Relaxed structures from a DFT study of Te on Sb's site at the Ga core of the 30° Shockley partial in GaSb (F-43m)

They can include metastable forms and reference structures, such as a clean host or a free molecule. Learned potentials proposed many of the starting structures, and made any amorphous part.

The defect in the dipole's cell (Ga288Sb287Te, charge +1), relaxed in r2SCAN:
576
Lattice="23.1983 -21.2788 1.0439 21.9976 21.2788 -0.9209 0 0 17.3492" pbc="T T T"
Sb 13.518 10.178 -0.384
Ga 31.075 11.065 -0.313
Sb 18.605 6.638 -0.197
Sb 26.129 6.624 -0.164
Ga 21.116 7.512 -0.162
Ga 28.624 7.503 -0.223
Sb 21.088 10.166 -0.174
Sb 28.593 10.154 -0.226
Ga 16.046 11.047 -0.245
Ga 23.594 11.046 -0.169
Sb 16.077 13.712 -0.208
Ga 26.095 14.587 -0.162
Ga 18.671 3.984 -0.127
Ga 26.198 3.973 -0.107
Sb 23.595 13.702 -0.129
Ga 18.601 14.594 -0.139
Sb 26.122 17.242 -0.082
Ga 23.824 0.434 0.049
Sb 18.669 17.252 -0.043
Ga 21.191 18.155 -0.021
Sb 14.019 -0.483 0.149
Ga 16.461 0.45 0.058
Ga 14.037 -3.146 0.305
Ga 29.068 -3.093 0.261
Sb 31.687 -7.511 0.44
Sb 34.242 -3.886 0.437
Ga 11.611 -6.829 0.502
Ga 34.2 -6.573 0.55
Sb 11.628 -4.216 0.51
Sb 9.079 -7.583 0.642
Ga 6.61 -3.133 0.774
Sb 6.651 -0.455 0.935
Ga 36.783 -3.022 0.951
Ga 4.216 0.479 1.048
Sb 44.601 -0.458 1.184
Ga 42.128 0.45 1.251
Sb 4.568 3.12 1.307
Sb 36.937 -0.38 1.41
Ga 7.123 3.986 1.377
Sb 7.179 6.647 1.48
Ga 37.32 4.061 1.623
Sb 37.357 6.698 1.658
Ga 9.716 7.495 1.693
Sb 12.36 3.043 1.832
Sb 34.835 3.225 1.825
Ga 32.362 7.564 1.796
Sb 32.343 10.202 1.826
Ga 12.253 11.093 1.756
Ga 14.865 3.975 1.949
Sb 14.811 6.636 1.863
Sb 29.889 6.632 1.933
Sb 17.313 10.175 1.938
Sb 10.368 -0.676 2.005
Ga 29.947 3.976 2
Sb 22.373 6.626 2.015
Ga 17.329 7.515 1.957
Ga 24.875 7.505 2.005
Sb 24.843 10.157 1.995
Ga 27.342 11.036 1.951
Ga 19.829 11.052 1.992
Sb 19.843 13.71 2.034
Sb 27.333 13.686 1.987
Sb 32.523 -0.432 2.129
Sb 19.94 3.093 2.066
Sb 27.462 3.088 2.062
Ga 22.441 3.973 2.076
Ga 22.355 14.595 2.051
Sb 22.406 17.252 2.141
Ga 24.913 18.151 2.116
Sb 25.129 -0.454 2.206
Ga 20.094 0.444 2.24
Ga 27.618 0.436 2.163
Ga 22.77 -17.265 2.35
Sb 17.608 -0.448 2.288
Ga 12.736 0.436 2.262
Sb 20.267 -18.164 2.383
Sb 22.834 -14.61 2.43
Ga 25.345 -13.726 2.442
Ga 22.828 -6.64 2.439
Sb 22.77 -3.987 2.367
Ga 17.753 -3.102 2.395
Ga 25.272 -3.104 2.368
Ga 17.851 -13.705 2.495
Sb 17.854 -11.057 2.521
Sb 25.367 -11.068 2.473
Ga 20.352 -10.175 2.473
Ga 27.881 -10.19 2.521
Sb 20.328 -7.522 2.455
Sb 27.873 -7.53 2.493
Ga 15.314 -6.662 2.536
Sb 15.273 -4.008 2.482
Sb 30.35 -3.981 2.473
Ga 32.854 -3.047 2.523
Ga 30.385 -6.641 2.578
Ga 10.338 -3.265 2.616
Sb 32.94 -11.102 2.688
Ga 12.85 -10.221 2.661
Sb 12.835 -7.58 2.694
Sb 35.478 -7.504 2.747
Ga 34.809 0.715 2.662
Ga 7.827 -6.716 2.828
Sb 7.842 -4.073 2.889
Ga 38.011 -6.654 2.988
Ga 8.113 0.45 2.995
Sb 38.07 -3.993 3.083
Ga 40.62 -3.122 3.174
Sb 3.053 -0.46 3.221
Ga 0.582 0.456 3.288
Sb 40.893 -0.469 3.403
Ga 38.429 0.401 3.506
Sb 8.433 3.066 3.531
Sb 38.543 3.09 3.734
Ga 36.113 7.562 3.846
Ga 10.999 3.881 3.924
Sb 10.995 6.572 3.894
Ga 33.627 4.176 3.984
Sb 33.591 6.782 3.978
Ga 13.514 7.499 4.006
Sb 13.517 10.179 3.952
Ga 31.095 11.053 4.02
Sb 18.598 6.631 4.143
Ga 28.635 7.516 4.108
Sb 28.6 10.166 4.108
Ga 16.04 11.06 4.093
Sb 16.061 13.728 4.128
Sb 16.15 3.092 4.162
Sb 31.21 3.095 4.153
Ga 18.664 3.975 4.215
Ga 26.202 3.971 4.225
Sb 26.141 6.625 4.169
Ga 21.11 7.509 4.176
Sb 21.087 10.165 4.162
Ga 23.595 11.048 4.168
Sb 23.605 13.706 4.206
Ga 18.587 14.598 4.205
Ga 26.11 14.593 4.174
Ga 31.271 0.416 4.304
Sb 23.711 3.088 4.253
Sb 18.642 17.255 4.303
Sb 26.158 17.252 4.252
Ga 21.163 18.154 4.323
Sb 28.803 -0.453 4.386
Sb 21.392 -0.449 4.394
Ga 16.292 0.447 4.427
Ga 23.876 0.438 4.368
Sb 24.001 -18.16 4.512
Ga 26.523 -17.262 4.527
Ga 21.508 -3.101 4.525
Sb 13.792 -0.477 4.544
Ga 19.026 -17.268 4.571
Sb 19.086 -14.612 4.644
Sb 26.595 -14.606 4.615
Ga 21.585 -13.723 4.608
Sb 21.599 -11.066 4.639
Ga 24.104 -10.184 4.637
Sb 24.085 -7.528 4.618
Ga 26.593 -6.651 4.644
Ga 19.076 -6.643 4.626
Sb 19.018 -3.991 4.56
Sb 26.539 -3.996 4.562
Ga 14.01 -3.126 4.645
Ga 29.041 -3.096 4.6
Ga 29.119 -13.728 4.681
Sb 29.154 -11.063 4.703
Ga 16.606 -10.18 4.7
Sb 16.583 -7.532 4.69
Sb 14.121 -11.084 4.795
Ga 31.679 -10.183 4.826
Sb 31.695 -7.505 4.768
Ga 11.548 -6.653 4.848
Sb 34.248 -3.879 4.759
Ga 34.212 -6.565 4.87
Sb 11.524 -3.983 4.862
Sb 9.074 -7.578 4.979
Ga 6.67 -3.145 5.105
Ga 36.816 -3.073 5.25
Sb 6.918 -0.479 5.212
Ga 34.901 0.708 5.173
Ga 4.419 0.451 5.338
Sb 44.514 -0.458 5.555
Ga 42.039 0.453 5.636
Sb 4.596 3.109 5.633
Sb 37.183 -0.456 5.688
Ga 7.138 3.978 5.695
Sb 7.191 6.643 5.804
Ga 37.346 4.066 5.916
Sb 37.366 6.701 5.991
Ga 9.722 7.495 6.023
Sb 34.876 3.204 6.072
Ga 12.253 11.096 6.091
Sb 12.321 3.025 6.189
Sb 14.798 6.622 6.207
Ga 32.354 7.577 6.181
Sb 32.341 10.212 6.186
Ga 14.845 3.953 6.295
Ga 29.934 3.99 6.296
Sb 22.377 6.625 6.349
Sb 29.88 6.643 6.273
Ga 17.32 7.507 6.295
Ga 24.878 7.503 6.337
Sb 17.308 10.169 6.27
Sb 24.843 10.155 6.331
Ga 19.827 11.046 6.328
Ga 27.341 11.03 6.29
Sb 27.328 13.68 6.331
Sb 32.745 -0.372 6.403
Sb 19.947 3.093 6.401
Sb 27.453 3.092 6.402
Ga 22.447 3.973 6.412
Sb 19.846 13.705 6.365
Ga 22.358 14.594 6.382
Ga 24.92 18.156 6.439
Ga 20.122 0.444 6.536
Ga 27.565 0.44 6.541
Sb 22.412 17.251 6.466
Sb 17.643 -0.454 6.558
Sb 25.091 -0.456 6.573
Sb 20.251 -18.162 6.726
Ga 22.76 -17.263 6.692
Sb 22.761 -3.989 6.71
Ga 17.756 -3.106 6.718
Ga 25.258 -3.106 6.707
Sb 22.828 -14.608 6.77
Ga 17.858 -13.702 6.826
Ga 25.339 -13.718 6.782
Sb 25.368 -11.061 6.81
Ga 20.353 -10.174 6.813
Sb 20.325 -7.522 6.799
Sb 27.881 -7.52 6.827
Ga 22.824 -6.642 6.78
Sb 15.277 -4.012 6.801
Sb 30.367 -3.959 6.798
Ga 32.874 -3.006 6.83
Ga 12.568 0.42 6.763
Sb 17.856 -11.054 6.861
Ga 27.884 -10.181 6.859
Ga 15.321 -6.665 6.861
Ga 30.397 -6.625 6.901
Sb 32.942 -11.102 7.02
Ga 12.851 -10.223 6.962
Sb 12.84 -7.584 6.959
Sb 35.473 -7.502 7.079
Ga 10.308 -3.261 7.141
Ga 7.821 -6.728 7.172
Ga 38.002 -6.648 7.337
Sb 7.819 -4.088 7.262
Sb 38.047 -3.984 7.441
Ga 40.593 -3.11 7.523
Sb 3.109 -0.453 7.482
Ga 7.939 0.477 7.5
Ga 0.635 0.457 7.564
Sb 10.291 -0.669 7.752
Sb 40.772 -0.448 7.797
Ga 38.29 0.494 7.933
Sb 8.394 3.089 7.888
Sb 38.514 3.149 8.083
Sb 10.985 6.58 8.235
Ga 36.111 7.568 8.18
Ga 10.977 3.893 8.274
Ga 33.641 4.014 8.291
Sb 33.627 6.669 8.303
Ga 13.507 7.503 8.345
Sb 13.516 10.184 8.288
Sb 28.593 10.155 8.449
Ga 16.044 11.051 8.429
Ga 31.076 11.065 8.362
Ga 31.387 0.493 8.528
Sb 16.169 3.088 8.496
Sb 31.172 3.133 8.477
Ga 18.672 3.984 8.548
Sb 18.606 6.638 8.477
Sb 26.129 6.624 8.51
Ga 21.117 7.512 8.512
Ga 28.624 7.504 8.451
Sb 21.088 10.167 8.5
Ga 23.595 11.046 8.505
Sb 16.073 13.717 8.456
Sb 23.595 13.702 8.544
Ga 18.598 14.596 8.535
Ga 26.095 14.586 8.512
Sb 23.706 3.085 8.594
Ga 26.198 3.973 8.565
Sb 26.122 17.242 8.592
Sb 18.658 17.254 8.624
Sb 21.336 -0.45 8.745
Sb 28.903 -0.441 8.682
Ga 23.823 0.434 8.722
Ga 16.461 0.45 8.732
Ga 21.184 18.156 8.653
Sb 24.013 -18.16 8.84
Sb 14.019 -0.483 8.824
Ga 19.023 -17.263 8.916
Ga 26.534 -17.265 8.852
Sb 26.601 -14.608 8.942
Ga 21.583 -13.722 8.948
Sb 19.001 -3.988 8.901
Sb 26.539 -3.988 8.895
Ga 21.493 -3.101 8.866
Ga 29.041 -3.089 8.913
Sb 19.081 -14.607 8.985
Ga 29.127 -13.74 9.011
Sb 21.602 -11.065 8.977
Sb 29.155 -11.072 9.037
Ga 16.594 -10.184 9.039
Ga 24.108 -10.182 8.976
Sb 16.567 -7.533 9.031
Sb 24.092 -7.525 8.954
Ga 19.061 -6.642 8.966
Ga 26.601 -6.645 8.977
Ga 14.038 -3.145 8.979
Sb 14.097 -11.063 9.133
Sb 31.685 -7.509 9.099
Sb 34.242 -3.885 9.084
Ga 31.677 -10.19 9.159
Ga 11.611 -6.829 9.176
Ga 34.198 -6.572 9.199
Sb 11.629 -4.216 9.184
Sb 9.08 -7.583 9.316
Ga 6.61 -3.133 9.449
Ga 36.778 -3.017 9.598
Sb 6.651 -0.455 9.61
Ga 4.216 0.479 9.723
Sb 44.601 -0.457 9.858
Ga 42.128 0.45 9.92
Sb 4.569 3.121 9.981
Sb 36.942 -0.38 10.074
Ga 7.124 3.986 10.051
Sb 7.18 6.648 10.154
Ga 37.321 4.061 10.294
Sb 37.357 6.698 10.331
Ga 9.717 7.494 10.367
Ga 12.253 11.091 10.433
Sb 12.36 3.043 10.506
Sb 34.833 3.229 10.495
Sb 14.812 6.636 10.537
Ga 32.362 7.565 10.472
Sb 32.343 10.203 10.502
Ga 14.866 3.975 10.623
Sb 29.888 6.636 10.611
Ga 17.33 7.515 10.631
Sb 17.314 10.175 10.61
Ga 27.342 11.036 10.626
Sb 10.368 -0.677 10.679
Sb 19.941 3.093 10.74
Sb 27.46 3.092 10.738
Ga 29.944 3.982 10.677
Sb 22.374 6.625 10.69
Ga 24.875 7.504 10.68
Sb 24.843 10.157 10.67
Ga 19.831 11.052 10.666
Sb 19.845 13.71 10.705
Sb 27.333 13.686 10.661
Ga 22.356 14.596 10.724
Sb 32.51 -0.393 10.795
Ga 27.613 0.44 10.835
Ga 22.442 3.972 10.75
Sb 22.405 17.252 10.813
Ga 24.912 18.151 10.789
Sb 25.125 -0.453 10.882
Ga 12.736 0.436 10.937
Ga 20.094 0.444 10.915
Ga 22.771 -17.265 11.024
Sb 22.766 -3.987 11.044
Ga 25.265 -3.103 11.046
Sb 17.608 -0.449 10.962
Sb 20.267 -18.164 11.056
Sb 22.834 -14.61 11.105
Ga 25.345 -13.727 11.116
Sb 25.366 -11.069 11.147
Ga 20.352 -10.175 11.148
Sb 20.328 -7.523 11.13
Ga 22.828 -6.64 11.114
Sb 30.296 -3.995 11.144
Ga 17.753 -3.102 11.069
Ga 32.753 -3.015 11.055
Ga 17.851 -13.705 11.169
Sb 17.854 -11.057 11.195
Ga 27.88 -10.194 11.193
Sb 27.866 -7.534 11.166
Ga 15.315 -6.662 11.211
Ga 30.381 -6.655 11.236
Sb 15.273 -4.008 11.157
Ga 12.851 -10.221 11.336
Ga 10.338 -3.266 11.29
Ga 34.82 0.716 11.318
Sb 32.94 -11.101 11.358
Sb 12.836 -7.58 11.369
Sb 35.485 -7.496 11.401
Ga 7.827 -6.716 11.503
Sb 7.843 -4.073 11.563
Ga 38.022 -6.664 11.664
Sb 38.068 -3.999 11.73
Ga 8.113 0.45 11.669
Ga 40.626 -3.119 11.851
Sb 3.053 -0.46 11.896
Ga 0.582 0.457 11.962
Sb 40.897 -0.467 12.076
Ga 38.434 0.403 12.168
Sb 8.434 3.066 12.205
Sb 38.543 3.092 12.406
Ga 36.113 7.56 12.521
Ga 11 3.88 12.598
Sb 10.995 6.571 12.569
Sb 13.52 10.177 12.626
Ga 33.628 4.175 12.659
Sb 33.591 6.78 12.654
Ga 13.515 7.495 12.68
Ga 31.094 11.053 12.696
Sb 16.15 3.09 12.835
Sb 31.209 3.098 12.831
Sb 18.599 6.63 12.816
Sb 26.141 6.626 12.845
Ga 28.634 7.517 12.786
Sb 21.089 10.165 12.836
Sb 28.599 10.167 12.785
Ga 23.596 11.048 12.842
Ga 16.044 11.054 12.767
Sb 16.07 13.722 12.802
Ga 26.111 14.593 12.848
Sb 23.711 3.089 12.929
Ga 18.665 3.974 12.889
Ga 26.201 3.972 12.902
Ga 21.11 7.508 12.851
Sb 23.606 13.706 12.879
Ga 18.595 14.596 12.879
Sb 26.159 17.252 12.925
Ga 23.875 0.439 13.045
Ga 31.262 0.42 12.984
Sb 18.647 17.254 12.977
Ga 21.167 18.154 12.996
Sb 21.391 -0.449 13.069
Sb 28.797 -0.448 13.062
Ga 16.292 0.445 13.101
Sb 24.002 -18.159 13.186
Ga 19.028 -17.268 13.244
Ga 26.524 -17.262 13.202
Sb 19.017 -3.991 13.236
Sb 26.532 -3.997 13.241
Ga 21.506 -3.101 13.203
Sb 13.792 -0.478 13.218
Sb 19.085 -14.611 13.318
Sb 26.596 -14.605 13.289
Ga 21.586 -13.723 13.282
Sb 21.599 -11.066 13.314
Ga 24.104 -10.184 13.312
Sb 24.085 -7.528 13.293
Ga 26.593 -6.652 13.32
Ga 19.075 -6.644 13.301
Ga 14.01 -3.127 13.32
Ga 29.029 -3.088 13.286
Ga 29.12 -13.729 13.356
Sb 29.154 -11.063 13.378
Ga 16.606 -10.181 13.375
Sb 16.583 -7.532 13.365
Sb 31.671 -7.507 13.445
Te 34.254 -3.892 13.422
Sb 14.121 -11.086 13.47
Ga 31.682 -10.194 13.502
Ga 11.548 -6.653 13.523
Sb 11.524 -3.983 13.537
Ga 34.212 -6.671 13.559
Sb 9.073 -7.578 13.654
Ga 6.671 -3.145 13.779
Ga 34.9 0.712 13.826
Ga 36.963 -3.05 13.949
Sb 6.918 -0.479 13.886
Ga 4.419 0.452 14.013
Sb 44.515 -0.457 14.23
Ga 42.04 0.455 14.311
Sb 4.597 3.109 14.308
Sb 37.19 -0.436 14.365
Ga 7.139 3.977 14.369
Sb 7.191 6.642 14.479
Ga 37.349 4.062 14.592
Sb 34.878 3.201 14.747
Sb 37.366 6.699 14.666
Ga 9.723 7.491 14.698
Ga 12.255 11.083 14.766
Sb 12.321 3.024 14.863
Sb 14.799 6.618 14.88
Ga 32.354 7.575 14.857
Sb 17.311 10.166 14.946
Sb 32.34 10.21 14.861
Ga 14.846 3.95 14.968
Ga 29.935 3.986 14.978
Sb 22.376 6.626 15.024
Sb 29.881 6.639 14.95
Ga 17.321 7.504 14.969
Ga 24.877 7.503 15.012
Sb 24.842 10.155 15.006
Ga 19.829 11.044 15.002
Ga 27.341 11.031 14.966
Sb 19.849 13.703 15.04
Sb 27.327 13.681 15.006
Sb 32.757 -0.369 15.072
Sb 19.946 3.093 15.076
Sb 27.453 3.091 15.079
Ga 22.446 3.973 15.087
Ga 22.36 14.594 15.057
Sb 22.415 17.251 15.14
Ga 24.923 18.156 15.113
Sb 17.642 -0.454 15.233
Sb 25.091 -0.456 15.249
Ga 20.121 0.444 15.211
Ga 27.565 0.439 15.224
Sb 20.251 -18.16 15.4
Ga 22.761 -17.263 15.367
Sb 22.829 -14.607 15.445
Sb 22.762 -3.989 15.387
Ga 17.755 -3.107 15.393
Ga 25.261 -3.106 15.39
Ga 12.568 0.419 15.438
Ga 17.858 -13.703 15.501
Ga 25.339 -13.718 15.457
Sb 17.855 -11.055 15.536
Sb 25.368 -11.06 15.485
Ga 20.353 -10.175 15.489
Ga 27.885 -10.183 15.536
Sb 20.325 -7.523 15.474
Sb 27.879 -7.52 15.505
Ga 15.321 -6.665 15.536
Ga 22.825 -6.642 15.457
Sb 15.276 -4.012 15.476
Sb 30.372 -3.969 15.469
Ga 12.85 -10.224 15.637
Sb 12.839 -7.585 15.633
Ga 30.396 -6.634 15.596
Ga 32.872 -2.991 15.571
Sb 32.941 -11.105 15.699
Sb 35.483 -7.507 15.783
Ga 7.821 -6.727 15.847
Ga 10.308 -3.261 15.815
Sb 7.819 -4.088 15.936
Ga 38.021 -6.664 16.015
Sb 38.073 -4.002 16.16
Ga 40.616 -3.109 16.203
Sb 3.11 -0.452 16.156
Ga 0.635 0.458 16.24
Ga 7.939 0.476 16.175
Sb 10.291 -0.669 16.427
Sb 40.775 -0.448 16.473
Ga 38.293 0.492 16.631
Sb 8.394 3.088 16.562
Sb 38.516 3.149 16.761
Ga 10.977 3.892 16.948
Sb 10.984 6.579 16.911
Ga 36.111 7.565 16.855
Ga 33.643 4.008 16.971
Sb 33.627 6.664 16.977
Ga 13.508 7.498 17.018
Ga 31.401 0.472 17.228
Sb 16.169 3.088 17.171
Sb 31.178 3.115 17.152
Sb 23.706 3.085 17.269
Sb 21.336 -0.45 17.42
Sb 28.909 -0.447 17.357
Sb 24.013 -18.16 17.515
Ga 26.534 -17.265 17.527
Ga 21.493 -3.101 17.542
Ga 19.025 -17.263 17.592
Sb 26.601 -14.608 17.617
Ga 21.583 -13.721 17.623
Sb 24.094 -7.524 17.63
Ga 19.06 -6.642 17.641
Sb 19.001 -3.988 17.575
Sb 26.557 -3.987 17.57
Sb 19.081 -14.607 17.66
Ga 29.127 -13.74 17.687
Sb 21.603 -11.065 17.652
Sb 29.155 -11.072 17.714
Ga 16.594 -10.185 17.713
Ga 24.109 -10.18 17.652
Sb 16.566 -7.533 17.705
Ga 26.603 -6.643 17.658
Sb 14.097 -11.065 17.807
Ga 31.678 -10.191 17.84
